Calculated properties

Compound	Space group	Functional	Result
Y2SeS2	Immm	diffusion Monte Carlo on cohesion (with LDA's fixed nodes, against r2SCAN)	DMC correction to E_coh 0.12 eV/atom
CsBiCoO4	P63	r2SCAN+U	total magnetic moment per atom 0.00 μB/atom
CuCrF6	P21/c	r2SCAN+U	formation energy per atom -2.37 eV/atom
Ag2SiTe3	Imm2	r2SCAN+rVV10	mass density 5.79 g/cm3; signed distance to the hull of all other phases (positive above) 40 meV per atom; atomisation energy per atom 3.16 eV/atom; electronic density of states at the Fermi level N(E_F) 0.12 per eV per atom